Calculations on Hf on La's site next to N on O's site in hexagonal La2O3 (P-3m1) (charge +1, spin 1/2, on the O site with 6 La at a mean 2.73 Å, about C1 symmetry, nucleus: La with 7 O at 2.35 to 2.85 Å, 4.83 Å from the atom with the most spin) with r2SCAN on HSE06 geometries (remark: this charge is never the stable one; the isotropic part lacks core polarization) yield a ¹³⁹La Fermi contact hyperfine coupling of 12.0 MHz and an anisotropic ¹³⁹La hyperfine coupling constant b (A∥ = a + 2b) of 1.81 MHz.